the reaction CH3CH2OH* → CH2CH2OH* + H* on Ru(0001) precovered with 1.9 (Cp) per nm², 1.59 nm² cell | optB88-vdW//rev-vdW-DF2 (remark: the same calculation in rev-vdW-DF2 missed its lab check on clean surfaces' barriers; any barrier to entering the layer is left out) | energy of the transition state relative to the gas-phase reactant 0.10 eV
the reaction AlH3(N(CH3)3)* → AlH2(N(CH3)3)* + H* on Mo(110) precovered with 5.3 I per nm², 1.12 nm² cell | RPBE//rev-vdW-DF2 | energy of the transition state relative to the gas-phase reactant -0.70 eV | energy of the transition state less that on the clean surface, both relative to the gas 1.81 eV
reaction Ir(EtCp)(chd)* → Ir(cyclo[CH2CHCHCHCHCH])(EtCp)* + H* on Ir(111) precovered with 3.7 NH per nm², 1.61 nm² cell, chd: 1,3-cyclohexadiene | RPBE//rev-vdW-DF2 (remark: the layer has a lower arrangement that the search missed; the search may have missed a lower arrangement of the layer; any barrier to entering the layer is left out) | energy of the transition state relative to the gas-phase reactant 1.54 eV
O–O bond breaking (O2* → 2 O*) on Rh(211) at an acac precoverage of 1.7 per nm², 1.78 nm² cell, acac: acetylacetonate | rev-vdW-DF2 (remark: this method missed its lab check on clean surfaces' barriers; any barrier to entering the layer is left out) | energy of the transition state relative to the gas-phase reactant -2.08 eV